Ti₂Rh₂ZnGa [C2/m, #12] by r²SCAN (remark: doubtful: two programs disagree under PBEsol) -> refractive index at 589 nm 3.725
LiMgPdSn-type CrFeCoGe, (001) biaxial strain, ε = -0.8% by HSE12s -> density of states within about 0.2 eV of the Fermi level 0.431 states/eV per atom, spin polarisation near the Fermi level -34.42 %, largest spin moment on one atom 2.844 μB
Ta₄NbV₃Fe₄ [P2/m, #10] by LDA (remark: doubtful: it includes the strain energy of another functional's geometry) -> formation energy -0.2 eV per atom
Ca₃NbFe₂S₉ [P3̄m1, #164], fixed Sr₃NbFe₂S₉ cell by r²SCAN -> density of states within about 0.4 eV of the Fermi level 0.381 states/eV per atom, spin polarisation near the Fermi level -26.35 %, largest spin moment on one atom 3.292 μB